Calculated properties

wurtzite ZnO (space group P63mc), Li_i-N_O pair, charge +1, spin 1/2, about Cs symmetry, nucleus: Zn with 3 O at 1.97 to 2.00 Å and 1 N at 1.98 Å, 1.98 Å from the atom with the most spin by DD-PBE0 on HSE06 geometries (remark: the isotropic part lacks core polarization) => ⁶⁷Zn Fermi contact parameter a -10.2 MHz, ⁶⁷Zn anisotropic hyperfine constant b (A∥ = a + 2b) 3.67 MHz